Compound  Space group  Method  Enthalpy of formation [eV/atom]
La5IrIn2  Pbam  r2SCAN+rVV10  -0.6